Calculated properties

Q: What does rev-vdW-DF2 give for TaNb2Si3Ge3 [C2] (remark: doubtful: it includes the strain energy of another functional's geometry)?
A: The formation energy is -0.40 eV per atom.

Q: What does rev-vdW-DF2 give for LaIrGaSi [Cmcm]?
A: The formation energy is -0.82 eV per atom.